Computed values

Calculations on H_i in a-In-W-Zn-O (In:W:Zn = 3:1:2) (q = +1, O–H group with O–In = 2.19, 2.22, 2.44 Å and H···O = 1.76 Å to the next O) with r²SCAN (remark: a learned potential made the glass; this method's wavenumbers just missed their lab check) yield a harmonic O–H stretch wavenumber of 3354 cm⁻¹, a d(O–H) of 0.984 Å and a Bader net charge on hydrogen of 0.61 e.